First-principles data

V3NbC2P2 [No. 156] by r2SCAN meta-GGA → states at the Fermi level 0.39 per eV per atom
intermetallic CaLaMgSn [No. 216] by r2SCAN meta-GGA → states at the Fermi level 0.84 per eV per atom
calcium lanthanum scandium sulfide (Ca2LaScS4) [No. 10] by r2SCAN meta-GGA → states at the Fermi level 0.43 per eV per atom
BaW16O56P4 [No. 12] by r²SCAN+U → states at the Fermi level 0.11 per eV per atom
Rh4ZnSi2 [P4/mmm] by r2SCAN meta-GGA → states at the Fermi level 0.31 per eV per atom
Sc8GeP3Se4 [No. 166] by r2SCAN meta-GGA → states at the Fermi level 0.36 per eV per atom
intermetallic La2Pd2Al [No. 15] by r2SCAN meta-GGA → states at the Fermi level 0.64 per eV per atom
vanadium rhodium germanide (V5RhGe2) [No. 115] by r2SCAN meta-GGA → states at the Fermi level 0.76 per eV per atom
bismuth indium oxide (Bi5In2O12) [No. 12] by r2SCAN meta-GGA → states at the Fermi level 0.22 per eV per atom
intermetallic Ni2Cu5Ga [No. 55] by r2SCAN meta-GGA → states at the Fermi level 0.27 per eV per atom
Ti4SnC3 [P63/mmc] by r2SCAN meta-GGA → states at the Fermi level 0.33 per eV per atom
intermetallic La2Rh3PdSn4 [No. 115] by r2SCAN meta-GGA → states at the Fermi level 0.66 per eV per atom
intermetallic FeRh5Ga4 [No. 123] by r2SCAN meta-GGA → states at the Fermi level 0.31 per eV per atom
intermetallic Sr6Mg2In [No. 69] by r2SCAN meta-GGA → states at the Fermi level 0.86 per eV per atom
Ti4VFe [C2/m] by r2SCAN meta-GGA → states at the Fermi level 0.81 per eV per atom
intermetallic Ni8Ir2Zn [No. 12] by r2SCAN meta-GGA → states at the Fermi level 0.97 per eV per atom
scandium nickel telluride (Sc5Ni2Te) [No. 140] by r2SCAN meta-GGA → states at the Fermi level 0.58 per eV per atom
InNbTe2 [P-6m2] by r²SCAN+rVV10 → states at the Fermi level 0.49 per eV per atom
Ti4WAl3 [P4/mmm] by r2SCAN meta-GGA → states at the Fermi level 0.82 per eV per atom
intermetallic Mg6AgIn2 [No. 12] by r2SCAN meta-GGA → states at the Fermi level 0.35 per eV per atom
Sc4Rh2PtIn [R-3m] by r2SCAN meta-GGA → states at the Fermi level 0.55 per eV per atom
Mg3Au2 [I4/mmm] by r2SCAN meta-GGA → states at the Fermi level 0.27 per eV per atom
Ni3Rh4Si [I4/mmm] by r2SCAN meta-GGA → states at the Fermi level 0.83 per eV per atom
Zr3RuAl3Si2 [P-62m] by r2SCAN meta-GGA → states at the Fermi level 0.52 per eV per atom